Computed values

Compound & Space group & measured & Functional & Result \\
\hline
CoHf6N4 & Cmcm & - & r²SCAN+SOC & anisotropy constant K 0.11 MJ/m³; magnetic anisotropy ΔE 0.10 meV per magnetic atom \\
C14 Ta$_{2}$Ni$_{3}$Si & - & - & r²SCAN+SOC & anisotropy constant K -0.39 MJ/m³; magnetic anisotropy ΔE -0.038 meV per magnetic atom \\
orthorhombic chromium monoboride & - & - & r²SCAN+SOC & anisotropy constant K 0.046 MJ/m³; magnetic anisotropy ΔE 0.0048 meV per magnetic atom \\
MgCrF$_{6}$ & P312, no. 149 & - & r²SCAN+SOC & anisotropy constant K -0.72 MJ/m³; magnetic anisotropy ΔE -0.40 meV per magnetic atom \\
TlFeO3 & Pnma & - & r²SCAN+SOC & anisotropy constant K 0.086 MJ/m³; magnetic anisotropy ΔE 0.031 meV per magnetic atom \\
V$_{2}$PdN & Pmmn, no. 59 & - & r²SCAN+SOC & anisotropy constant K 0.13 MJ/m³; magnetic anisotropy ΔE 0.038 meV per magnetic atom \\
Ti$_{2}$FeNiIr$_{2}$Al$_{2}$ & P-4m2, no. 115 & - & r²SCAN+SOC & anisotropy constant K 1.65 MJ/m³; magnetic anisotropy ΔE 1.1 meV per magnetic atom \\
Sc$_{3}$FeCo$_{8}$ & R3m, no. 160 & - & r²SCAN+SOC & anisotropy constant K -0.18 MJ/m³; magnetic anisotropy ΔE -0.020 meV per magnetic atom \\
MnAgZn$_{2}$ & P4/mmm, no. 123 & - & r²SCAN+SOC & anisotropy constant K -0.68 MJ/m³; magnetic anisotropy ΔE -0.25 meV per magnetic atom \\
VFe2Pd & P4/mmm & - & r²SCAN+SOC & anisotropy constant K 0.67 MJ/m³; magnetic anisotropy ΔE 0.073 meV per magnetic atom; anisotropy field 2.7 T; magnetic hardness parameter κ 1.49; BH_max limit 75 kJ/m³ \\
Y2Co5Ni12 & R-3m & - & r²SCAN+SOC & anisotropy constant K -0.10 MJ/m³; magnetic anisotropy ΔE -0.0091 meV per magnetic atom \\
VPd$_{6}$Sn & P4/mmm, no. 123 & - & r²SCAN+SOC & anisotropy constant K -0.22 MJ/m³; magnetic anisotropy ΔE -0.17 meV per magnetic atom \\
Fe$_{3}$CoRh$_{12}$ & P4/mmm, no. 123 & - & r²SCAN+SOC & anisotropy constant K -0.69 MJ/m³; magnetic anisotropy ΔE -0.23 meV per magnetic atom \\
CaMg$_{2}$VF$_{8}$ & Cmmm, no. 65 & - & r²SCAN+SOC & anisotropy constant K 0.0011 MJ/m³; magnetic anisotropy ΔE 0.0010 meV per magnetic atom \\
LaY$_{2}$Co$_{2}$ & C2/c, no. 15 & - & r²SCAN+SOC & anisotropy constant K 0.070 MJ/m³; magnetic anisotropy ΔE 0.026 meV per magnetic atom \\
MnIrGe$_{2}$ & Pmmn, no. 59 & - & r²SCAN+SOC & anisotropy constant K 8.68 MJ/m³; magnetic anisotropy ΔE 3.2 meV per magnetic atom; anisotropy field 35 T; magnetic hardness parameter κ 5.22; BH_max limit 79 kJ/m³ \\
Ti5Mn4Pd & P4/mmm & - & r²SCAN+SOC & anisotropy constant K -0.076 MJ/m³; magnetic anisotropy ΔE -0.033 meV per magnetic atom \\
monoclinic FeNbO4 & P2/c & - & r²SCAN+SOC & anisotropy constant K 0.13 MJ/m³; magnetic anisotropy ΔE 0.052 meV per magnetic atom \\
manganese(IV) oxide & P4$_{2}$/m, no. 84 & - & r²SCAN+SOC & anisotropy constant K -0.058 MJ/m³; magnetic anisotropy ΔE -0.015 meV per magnetic atom \\
Cs2HgMnCl6 & Fm-3m & - & r²SCAN+SOC & anisotropy constant K 0.00 MJ/m³; magnetic anisotropy ΔE 0.0001 meV per magnetic atom \\
WFePt$_{4}$ & P4/mmm, no. 123 & - & r²SCAN+SOC & anisotropy constant K 2.44 MJ/m³; magnetic anisotropy ΔE 1.4 meV per magnetic atom \\
LaCrFe$_{11}$ & Imm2, no. 44 & - & r²SCAN+SOC & anisotropy constant K 0.20 MJ/m³; magnetic anisotropy ΔE 0.019 meV per magnetic atom; anisotropy field 0.32 T; BH_max limit 325 kJ/m³ \\
CoNi$_{2}$Pt$_{8}$ & C2/m, no. 12 & - & r²SCAN+SOC & anisotropy constant K 1.04 MJ/m³; magnetic anisotropy ΔE 0.34 meV per magnetic atom; anisotropy field 5.2 T; magnetic hardness parameter κ 2.28; BH_max limit 50 kJ/m³ \\
Ti5Fe4Ir & P4/mmm & - & r²SCAN+SOC & anisotropy constant K 0.63 MJ/m³; magnetic anisotropy ΔE 0.14 meV per magnetic atom \\
D019 Co$_{3}$Pt & P6$_{3}$/mmc, no. 194 & magnetic anisotropy constant 2 MJ/m³ (hexagonal) & r²SCAN+SOC & anisotropy constant K -2.82 MJ/m³; magnetic anisotropy ΔE -0.28 meV per magnetic atom \\
Mn$_{2}$Rh$_{6}$B & Fm-3m, no. 225 & - & r²SCAN+SOC & anisotropy constant K -1.24 MJ/m³; magnetic anisotropy ΔE -0.47 meV per magnetic atom \\
FeNi$_{6}$Zn$_{2}$ & P-62m, no. 189 & - & r²SCAN+SOC & anisotropy constant K 0.23 MJ/m³; magnetic anisotropy ΔE 0.036 meV per magnetic atom; anisotropy field 0.91 T; magnetic hardness parameter κ 0.85; BH_max limit 79 kJ/m³ \\
RhCu & R-3m, no. 166 & - & r²SCAN+SOC & anisotropy constant K -8.16 MJ/m³; magnetic anisotropy ΔE -1.3 meV per magnetic atom \\
MnRh$_{2}$Ir & I-4m2, no. 119 & - & r²SCAN+SOC & anisotropy constant K -2.67 MJ/m³; magnetic anisotropy ΔE -0.92 meV per magnetic atom \\
Mn$_{2}$CoRh$_{9}$ & P4/mmm, no. 123 & - & r²SCAN+SOC & anisotropy constant K -0.78 MJ/m³; magnetic anisotropy ΔE -0.27 meV per magnetic atom \\
Co$_{4}$AuAl$_{5}$ & P4/mmm, no. 123 & - & r²SCAN+SOC & anisotropy constant K 0.023 MJ/m³; magnetic anisotropy ΔE 0.0044 meV per magnetic atom \\
V$_{2}$CoIr$_{9}$ & P4/mmm, no. 123 & - & r²SCAN+SOC & anisotropy constant K -2.16 MJ/m³; magnetic anisotropy ΔE -2.2 meV per magnetic atom \\